First-principles data

With HSE06//r2SCAN+rVV10, we obtain for the surface of amorphous HfO<sub>2</sub>, initially clean, with HBr adsorbed at an areal density of 10.0 nm⁻² (surface unit cell of 1.20 nm²) (remark: a rebuilt layer, which a real surface needn't reach; one patch of a glass that a learned potential made) a change in the vacuum level from the unmodified surface, with potentials aligned deep in the slab of 0.94 eV.
With rev-vdW-DF2//r2SCAN+rVV10, we obtain for HF/β-Si<sub>3</sub>N<sub>4</sub>(0001) (adsorbed amount 5.3 nm⁻², surface groups before adsorption: 6.0 F/nm² and 6.0 NH/nm²) (surface unit cell of 1.50 nm²) (remark: a rebuilt layer, which a real surface needn't reach) a change in the vacuum level from the unmodified surface, with potentials aligned deep in the slab of -0.22 eV.
With HSE06//r2SCAN+rVV10, we obtain for Si(111)-H surface with 10.4 nm⁻² of additional adsorbed H on top of one H per top Si atom (surface unit cell of 1.15 nm²) (remark: a rebuilt layer, which a real surface needn't reach; r2SCAN+rVV10 missed its lab check on level shifts) a change in the vacuum level from the unmodified surface, with potentials aligned deep in the slab of 0.00 eV.
With rev-vdW-DF2//r2SCAN+rVV10, we obtain for initially bare AlN(10-10), after replacing 3.2 N per nm² by 3 Br each (0.93 nm² cell) (remark: a rebuilt layer, which a real surface needn't reach) a change in the vacuum level from the unmodified surface, with potentials aligned deep in the slab of 0.97 eV.
With HSE06//r2SCAN+rVV10, we obtain for the initially bare (110) surface of rutile TiO<sub>2</sub> after exchanging 5.2 oxygen atoms per square nanometer for 2 fluorine atoms apiece (surface unit cell of 1.15 nm²) (remark: sensitive to the slab's thickness) a change in the vacuum level from the unmodified surface, with potentials aligned deep in the slab of 1.88 eV.
Calculations on Si<sub>0.5</sub>Ge<sub>0.5</sub>(100)-(2×1), one H per dimer atom, with 0.8 H per nm² then replaced by F (surface unit cell of 1.23 nm²) with r2SCAN+rVV10 (remark: one random arrangement of the alloy; this method missed its lab check on level shifts) yield a change in the vacuum level from the unmodified surface, with potentials aligned deep in the slab of 0.17 eV.
Calculations on Br-substituted, OH-terminated amorphous Al<sub>2</sub>O<sub>3</sub> (rearranged, 1.8 OH nm⁻² replaced) (surface unit cell of 1.11 nm²) with HSE06//r2SCAN+rVV10 (remark: a rebuilt layer, which a real surface needn't reach; one patch of a glass that a learned potential made) yield a change in the vacuum level from the unmodified surface, with potentials aligned deep in the slab of 1.46 eV.
With rev-vdW-DF2//r2SCAN+rVV10, we obtain for the initially bare surface of amorphous InGaZnO<sub>4</sub> with sulfur replacing 1.7 oxygen atoms per square nanometer (surface unit cell of 1.16 nm²) (remark: one patch of a glass that a learned potential made) a change in the vacuum level from the unmodified surface, with potentials aligned deep in the slab of 0.04 eV.